Simulation summary

DFT-PBEsol gives a P atom occupying a Si lattice site (PSi) (site 1 of 4) in Sn3Ge3Si4 [R3m] (25% P) a cell parameter a of 4.168 Å, a cell parameter along the c axis of 49.71 Å, a doped-site bond distance d_avg, averaged over the 4 nearest neighbours of 2.492 Å and a ΔV/V (per-atom volumes) of 0.035 %.

r2SCAN+D3(BJ) gives W2MoS6 [Cm] a cell parameter a of 5.494 Å, a cell length b of 9.517 Å, a cell parameter along the c axis of 6.432 Å, a density of 6.758 g cm⁻³, a mean nearest-neighbour distance of 2.402 Å and a cell angle beta (conventional cell) of 106.5 deg.

DFT-PBEsol gives CdNa8Sb3 [Cm] (middle pair) (remark: doubtful) an E_int of the pair (< 0 for attraction) of -0.112 eV.

rev-vdW-DF2 predicts that MoTaS3Se [P3m1] has a cell parameter a of 3.276 Å and a cell parameter along the c axis of 12.45 Å.